First-principles data

Within transition-state theory on r2SCAN+rVV10, the reaction O-[C5H13O2Si]* + Mo(NtBu)2(NMe2)2 → O-Mo(NtBu)2(NMe2)* + [C5H13O2Si]NMe2 (Mo(NtBu)2(NMe2)2 = bis(tert-butylimido)bis(dimethylamido)molybdenum) at a full inhibitor layer of trimethoxy(propyl)silane (bound by Si(nPr)(OMe)3 + H* → SiC5H13O2* + CH4O; 2.8 per nm²), less one molecule per cell, on a-SiO2 slab with 4.1 surface OH per nm² (1.45 nm² cell, gas at 10 Pa) (remark: not checked against measurements; an unconfirmed saddle; one patch of a glass that a learned potential made; the separated products may be too high; the slab has a lower form; with estimated vibrations) is found to have a log10 of the site-normalized net reaction rate in s⁻¹ at 150 °C, with competing channels neglected of -22.7, a log10 of the site-normalized net reaction rate in s⁻¹ at 250 °C, with competing channels neglected of -19.5 and a log10 of the site-normalized net reaction rate in s⁻¹ at 350 °C, with competing channels neglected of -17.3.
The reaction MoOF4 → MoOF3* + F* on a-HfO2 slab with 6.7 surface OH per nm² (1.19 nm² cell, gas at 10 Pa) was studied in transition-state theory on rev-vdW-DF2//r2SCAN+rVV10 (remark: this method missed its lab check on sticking probabilities; a higher saddle may lie on the way; includes a rearrangement of the surface; one patch of a glass that a learned potential made; other bonds change too; the adsorbed molecule has a nearly broken bond; the product can fall back, so it assumes a further step that takes 1 s), where its log10 of the site-normalized net reaction rate in s⁻¹ at 150 °C, with competing channels neglected equals -3.9, its log10 of the site-normalized net reaction rate in s⁻¹ at 250 °C, with competing channels neglected equals -3.3, its log10 of the site-normalized net reaction rate in s⁻¹ at 350 °C, with competing channels neglected equals -2.8 and its log10 of the site-normalized net reaction rate in s⁻¹ at 450 °C, with competing channels neglected equals -2.8.